Al<sub>2</sub>Mg (P6<sub>3</sub>/mmc) by r²SCAN -> states at the Fermi level per eV per atom of its element (Al 3p) 0.30
Au<sub>2</sub>Pd<sub>6</sub>Ti (Fmmm) by r²SCAN -> states at the Fermi level per eV per atom of its element (Ti 3d) 0.62, states at the Fermi level per eV per atom of its element (Pd 4d) 0.35, states at the Fermi level per eV per atom of its element (Au 5d) 0.11
Pd<sub>3</sub>Ta<sub>4</sub>Se<sub>12</sub> (C2/m) by r2SCAN+rVV10 -> states at the Fermi level per eV per atom of its element (Pd 4d) 0.41, states at the Fermi level per eV per atom of its element (Ta 5d) 0.48, states at the Fermi level per eV per atom of its element (Se 4p) 0.27
Al<sub>20</sub>V<sub>2</sub>Eu (Fd-3m) by r²SCAN -> states at the Fermi level per eV per atom of its element (Eu 5d) 0.35, states at the Fermi level per eV per atom of its element (Eu 4f) 0.39, states at the Fermi level per eV per atom of its element (V 3d) 0.79, states at the Fermi level per eV per atom of its element (Al 3p) 0.17
MoRh5Pt6 (Immm) by r²SCAN -> states at the Fermi level per eV per atom of its element (Mo 4d) 0.61, states at the Fermi level per eV per atom of its element (Rh 4d) 1.44, states at the Fermi level per eV per atom of its element (Pt 5d) 0.96
ruthenium monosilicide (RuSi) (Immm) by r²SCAN -> states at the Fermi level per eV per atom of its element (Ru 4d) 0.65, states at the Fermi level per eV per atom of its element (Si 3p) 0.075
Al<sub>8</sub>GaZn<sub>2</sub> (C2/m) by r²SCAN -> states at the Fermi level per eV per atom of its element (Zn 3d) 0.017, states at the Fermi level per eV per atom of its element (Ga 4s) 0.11, states at the Fermi level per eV per atom of its element (Ga 4p) 0.26, states at the Fermi level per eV per atom of its element (Al 3p) 0.26
ZnRhCa<sub>4</sub> (C2/c) by r²SCAN -> states at the Fermi level per eV per atom of its element (Ca 3d) 0.45, states at the Fermi level per eV per atom of its element (Rh 4d) 0.19, states at the Fermi level per eV per atom of its element (Zn 3d) 0.004